Computed values

[r2SCAN+rVV10] C18H12Br2O2 in P2_1, monoclinic: energy above the hull (EAH) = 230 meV/atom, cohesive energy E_c = 5.23 eV atom⁻¹, mass density = 1.95 g/cm³
[r2SCAN] β-Cu2V2O7: electron effective mass = 3.60 mₑ
[r2SCAN+rVV10] Cs2GeH4 in P2_1/m, monoclinic: average Bader volume of Cs = 42.8 Å³, average Bader volume of Ge = 32.4 Å³, average Bader volume of H = 14.7 Å³
[r2SCAN] Sr2AlS8O28 in P2_1/c, monoclinic: enthalpy of formation = -1.73 eV atom⁻¹
[r2SCAN+rVV10] MgSnAsP in Cc: modulus of elasticity in shear = 26.7 GPa, elastic modulus = 69.6 GPa, transverse contraction ratio = 0.31, mass density = 3.97 g/cm³, inverse volume compressibility = 59.5 GPa, universal anisotropy = 0.81
[r2SCAN+rVV10] C20H18N2O8 in P-1, triclinic: effective mass of holes at an angle of 15° to [11−1] = 8.4 mₑ, effective mass of holes at 34° to the a-axis = 19 mₑ, effective mass of holes at an angle of 13° to [1−10] = 31 mₑ
[r2SCAN+rVV10] I in Immm, orthorhombic: bare conduction-electron plasma energy E_p = 6.60 eV, lowest bare plasma energy over all polarisations = 0.52 eV, lowest plasmon energy = 5.18 eV, threshold photon energy ħω_ib for interband absorption = 0.39 eV, localized surface plasmon resonance quality factor −ε_1/ε_2 at 633 nm = 12, α_s (opaque sample) = 41 %
[r2SCAN+U] In3UBr2Cl6 in C2/m, monoclinic: hole effective mass along b = 19 mₑ
[r2SCAN] LaO(O2) in Cmcm, orthorhombic: average Bader volume of La = 18.2 Å³, average Bader volume of O = 11.9 Å³
[r2SCAN] La12SnGe5 in Immm, orthorhombic: N(E_F) including spin-orbit coupling = 0.69 per eV per atom
[r2SCAN] CaSnIrO6 in P-31c, trigonal: electron effective mass = 1.80 mₑ
[r2SCAN] BaPtF in R-3m: modulus of elasticity in shear = 29.0 GPa, elastic modulus = 77.2 GPa, transverse contraction ratio = 0.33, mass density = 8.41 g/cm³, inverse volume compressibility = 74.5 GPa, universal anisotropy = 0.69